Within PBEsol, Re substituting for Ta in KTaO3 (Pm-3m) (1 in 7) (remark: doubtful: the moment doesn't fit the electron count, so bands are partly filled on this k-mesh) is found to have a net spin magnetization integrated over the cell of 1.73 Bohr magnetons and a maximum atom-resolved spin moment of 1.001 Bohr magnetons.
Within r2SCAN, a Sb_{Se} center (site 1 of 3) in Cd7 Se3 Te4 (R3m, No. 160) (on 1 of 9 sublattice sites) (remark: doubtful: the moment doesn't fit the electron count, so bands are partly filled on this k-mesh) is found to have a net spin magnetization integrated over the cell of 0.556 Bohr magnetons and a maximum atom-resolved spin moment of 0.124 Bohr magnetons.
Within r2SCAN, a Co_{Pt} center (next to 4 Cu and 8 Pt) in Cu1 Pt6 Sb1 (P4/mmm, No. 123) (on 1 of 24 sublattice sites) (remark: doubtful) is found to have a net spin magnetization integrated over the cell of 3.384 Bohr magnetons.
Within HSE06, a S_{Se} center (site 3 of 4) in Mn3 Se4 Te2 (P3m1, No. 156) (on 1 of 16 sublattice sites) is found to have a net spin magnetization integrated over the cell of 37.11 Bohr magnetons and a maximum atom-resolved spin moment of 3.884 Bohr magnetons.